DFT results

Q: What does r2SCAN give for Sr2Zn3O5 in Immm?
A: The electron density of states mass is 0.33 m_e, the effective density of conduction states at 300 K is 4.8e+18 per cm³, the distance to the next conduction band is 2.46 eV, the hole mass is 1.4 m_e, the hole density of states mass is 4.1 m_e and the effective density of valence states at 300 K is 2.1e+20 per cm³.

Task: estimate the r²SCAN+rVV10 result for Sr3In2P4 in Pnnm.
Answer: field gradient Vzz (In) -3.47 ×10²¹ V/m², field gradient's asymmetry (In) 0.67, quadrupole coupling size (In) 64.9 MHz and highest NQR line (In) 10.4 MHz

Q: What does r2SCAN give for YRu2Ge2 in I4/mmm?
A: The field gradient Vzz (Y) is -9.38 ×10²¹ V/m², the field gradient's asymmetry (Y) is 0.00, the field gradient Vzz (Ru) is 4.53 ×10²¹ V/m², the field gradient's asymmetry (Ru) is 0.00, the quadrupole coupling size (Ru) is 50.4 MHz and the highest NQR line (Ru) is 15.1 MHz.

Task: estimate the HSE06 result for aluminum oxide (Al2O3) in C2/c.
Answer: theoretical band gap 6.30 eV
Measurements on Al2O3 (phase not stated) find a band gap of 8.8 eV.

Q: What does r²SCAN+U give for double perovskite Ba2NiOsO6?
A: The absorption of a small sphere in water (400 to 700 nm) is 3.5 μm²/μm³ and the absorption of a small sphere in water (700 to 1350 nm) is 0.32 μm²/μm³.

Task: estimate the r2SCAN result for AcIrAsO in P4/nmm.
Answer: energy of formation -2.01 eV per atom

Q: What does r²SCAN+rVV10 shifted to the HSE06 gap give for Rb2HgCdCl6 in I4/m?
A: The refractive index at long wavelengths is 1.85, the electronic permittivity is 3.41, the refractive index at 589 nm is 1.91, the birefringence at long wavelengths is 0.016, the birefringence at 589 nm is 0.019 and the onset of direct absorption at 1 per μm is 3.32 eV.

Q: What does r²SCAN+rVV10 give for MgAu2F8 in C2/m?
A: The electron mass within layers is 0.90 m_e, the electron density of states mass is 2.5 m_e, the effective density of conduction states at 300 K is 1e+20 per cm³, the distance to the next conduction band is 0.02 eV, the hole mass is 4.4 m_e and the hole mass within layers is 25 m_e.